Simulation summary

We ran ωB97M-V//r2SCAN+rVV10 on acetic acid adsorbed on model SiOCH: methylated a-SiO2, 2.8 Si-CH3 nm⁻², 1.4 OH nm⁻² (in-plane cell area 1.45 nm²) (remark: not checked against measurements; a lower, reacted state exists; one patch of a glass that a learned potential made; the slab may have a lower form) and found that its molecular adsorption energy (negative if bound) is -0.85 eV.